DFT results

We ran r2SCAN-L on strontium yttrium sulfide (SrY2S3) in P-3m1, #164 (P3m1 ordering, 33% unlike pairs) (remark: doubtful: it includes the strain energy of another functional's geometry) and found that its formation energy per atom is -2.23 eV atom⁻¹.

We ran r2SCAN on intermetallic TaTiCo3Al3 in Pmm2, #25 (remark: doubtful: the cells may be in different spin or electronic states, so their differences needn't come from the stated change) and found that its formation energy per atom is -0.18 eV atom⁻¹.

We ran r2SCAN on intermetallic Hf2Sn in I4/mcm, #140 and found that its formation energy per atom is -0.33 eV atom⁻¹.

When LiF2H in R-3m, #166 is calculated with r2SCAN, the formation energy per atom is -2.49 eV atom⁻¹. Experimentally, LiF2H (R-3m) has a formation enthalpy of -225.22 kcal/mol (298 K).

When Pb6S2SeTe3 in Pmmm, #47 is calculated with PBEsol, the formation energy per atom is -0.39 eV atom⁻¹.

We ran PET-OMat-S (machine-learned potential) on potassium silver gold sulfide (K2AgAuS2) in P-6m2, #187 (P-6m2 ordering, 50% unlike pairs) and found that its formation energy per atom is -0.65 eV atom⁻¹.

When Au7Al in I4/mmm is calculated with PET-OMAD-S (machine-learned potential), the formation energy per atom is -0.13 eV atom⁻¹.

We ran OFR2 on niobium cobalt germanide (NbCoGe) in Pnma, #62 (remark: doubtful: it includes the strain energy of another functional's geometry) and found that its formation energy per atom is -0.48 eV atom⁻¹.

When intermetallic Ta2W3 in R-3m, #166 is calculated with PET-OMAD-S (machine-learned potential), the formation energy per atom is -0.07 eV atom⁻¹.

We ran BEEF-vdW on intermetallic TaMnPd2 in I4/mmm, #139 (remark: not the ground state) and found that its formation energy per atom is -0.25 eV atom⁻¹.

We ran PBEsol on RaSrCaFeS6 in F-43m, #216 and found that its formation energy per atom is -1.16 eV atom⁻¹.

When RbIF in I4/mmm, #139 is calculated with HSE06, the formation energy per atom is -1.86 eV atom⁻¹.

We ran vdW-DF2 on barium potassium bismuth telluride (BaKBiTe3) in P21/m, #11 (remark: doubtful: it includes the strain energy of another functional's geometry) and found that its formation energy per atom is -1.08 eV atom⁻¹.

When Ag2HgGeSe2Te2 in Ama2, #40 is calculated with LDA (remark: doubtful: it includes the strain energy of another functional's geometry), the formation energy per atom is 0.06 eV atom⁻¹.

We ran r2SCAN on iron zirconium silicide (Fe4Zr5Si3) in C2, #5 (remark: doubtful: it includes the strain energy of another functional's geometry) and found that its formation energy per atom is 0.04 eV atom⁻¹.

We ran PBEsol on LuAu2O4 in I41/a and found that its formation energy per atom is -1.36 eV atom⁻¹.

We ran r2SCAN+rVV10 on Cd3Be2Se4Te in R3m, #160 and found that its formation energy per atom is -0.59 eV atom⁻¹.

We ran PET-OMat-S (machine-learned potential) on NbMo2Pt2Ga6 in Cm and found that its formation energy per atom is -0.19 eV atom⁻¹.

When MnBeZn2S4 in I-42m is calculated with r2SCAN, the formation energy per atom is -1.06 eV atom⁻¹.

When intermetallic Ru3Cu2 in R-3m, #166 is calculated with r2SCAN, the formation energy per atom is 0.25 eV atom⁻¹.

We ran LDA on SrHfP2O8 in P-3, #147 (remark: doubtful: it includes the strain energy of another functional's geometry) and found that its formation energy per atom is -3.17 eV atom⁻¹.

We ran PBEsol on calcium zinc oxide (CaZn2O3) in Pmmn, #59 and found that its formation energy per atom is -1.94 eV atom⁻¹.

We ran PBEsol on intermetallic FeCo7 in Fm-3m, #225 and found that its formation energy per atom is 0.02 eV atom⁻¹.

We ran PBEsol on GaAl4P4As in R3m and found that its formation energy per atom is -0.51 eV atom⁻¹.

We ran SCAN on intermetallic TiNbRu3Al3 in Pmm2, #25 (remark: doubtful: it includes the strain energy of another functional's geometry) and found that its formation energy per atom is -0.48 eV atom⁻¹.

We ran PBEsol+D3 on ordered Al0.8Ga0.2Sb in I-4, #82 and found that its formation energy per atom is -0.11 eV atom⁻¹.

We ran r2SCAN on potassium vanadium telluride (K3VTe4) in I-43m, #217 and found that its formation energy per atom is -0.89 eV atom⁻¹.

When Pd8CuAuIn6 in I4/mmm is calculated with SevenNet-l3i5 (machine-learned potential), the formation energy per atom is -0.45 eV atom⁻¹.

When Mg2Pb2S3Se in Cmm2, #35 is calculated with GAM, the formation energy per atom is -0.60 eV atom⁻¹.

When nickel titanium silicide (Ni4TiSi3) in Cmm2, #35 is calculated with MACE-MPA-0 (machine-learned potential), the formation energy per atom is -0.44 eV atom⁻¹.

When lanthanum palladium indium silicide (LaPdIn2Si) in I4mm, #107 is calculated with SCAN (remark: doubtful: it includes the strain energy of another functional's geometry), the formation energy per atom is -0.73 eV atom⁻¹.

When intermetallic PtFePdNi in P2/m, #10 is calculated with optB88-vdW (remark: doubtful: it includes the strain energy of another functional's geometry), the formation energy per atom is -0.03 eV atom⁻¹.